Computed values

Within MS-PBEl, monoclinic Hf2NbSnS8 [P2/m, monoclinic] (uniaxially strained by +2% along [001]) is found to have a density of states within about 0.4 eV of the Fermi energy of 0.262 states/eV per atom.
CePd2Al3In5 [Cm] (+3% biaxial strain in the (100) plane, other dimensions held) was studied in PBEsol, where its density of states within about 0.4 eV of the Fermi energy equals 0.940 states/eV per atom, its spin polarization near the Fermi level equals 55.58 %, its largest on-site spin moment equals 0.935 μB, its strain energy E_s equals 21.04 meV atom⁻¹ and its average in-plane stress (tensile positive) equals 4.971 GPa.
Within r2SCAN, cubic Ir21B6Sn2 [Fm-3m, cubic] (at 20 GPa) is found to have a density of states within about 0.4 eV of the Fermi energy of 0.582 states/eV per atom.
Within r2SCAN+D3(BJ), tetragonal Sc2TiN3 [I4/mmm, tetragonal] is found to have a density of states within about 0.4 eV of the Fermi energy of 0.230 states/eV per atom.